transition state of the gas-phase protolysis Ru(Me-amd)2(CO)2 + HI → Ru(Me-amd)I(CO)2 + HMe-amd, singlet path, step 2 of 2; HMe-amd: N,N'-dimethylacetamidine, Me-amd: N,N'-dimethylacetamidinate by ωB97X-D3(BJ) => H-N distance (bond that the reaction forms) 1.05 Å, H-N Mayer bond order (bond that the reaction forms) 0.78
reactant complex of the gas-phase protolysis Ru(Me-amd)2(CO)2 + H2O2 → Ru(Me-amd)(OOH)(CO)2 + HMe-amd, singlet; HMe-amd: N,N'-dimethylacetamidine, Me-amd: N,N'-dimethylacetamidinate by ωB97X-D3(BJ) => H-N distance (bond that the reaction forms) 1.83 Å, H-N Mayer bond order (bond that the reaction forms) 0.05
the gas-phase protolysis Ru(Me-amd)2(CO)2 + CH3CH(CH3)OH → Ru(CH3CH(CH3)O)(Me-amd)(CO)2 + HMe-amd, HMe-amd: N,N'-dimethylacetamidine, Me-amd: N,N'-dimethylacetamidinate by ωB97X-D3(BJ) => H-N distance (new bond in the second product) 1.00 Å, H-N Mayer bond order (new bond in the second product) 0.97
product complex of the gas-phase protolysis Ta((CH3)3CN)(N(CH3)2)3 + HCOOH → Ta((CH3)3CN)(N(CH3)2)2(HCOO) + HN(CH3)2, singlet state by ωB97X-D3(BJ) => H-N distance (bond that the reaction forms) 1.02 Å, H-N Mayer bond order (bond that the reaction forms) 0.94
product complex of the gas-phase protolysis Ti(N(CH3)2)4 + CH3CH(CH3)OH → Ti(CH3CH(CH3)O)(N(CH3)2)3 + HN(CH3)2, singlet state by ωB97X-D3(BJ) => H-N distance (bond that the reaction forms) 1.01 Å, H-N Mayer bond order (bond that the reaction forms) 0.94
product complex of the gas-phase protolysis Ta((CH3)3CN)(N(CH3)2)3 + (CH3)2NNH2 → Ta(CH3N(CH3)NH)((CH3)3CN)(N(CH3)2)2 + HN(CH3)2, singlet state by ωB97X-D3(BJ) => H-N distance (bond that the reaction forms) 1.03 Å, H-N Mayer bond order (bond that the reaction forms) 0.91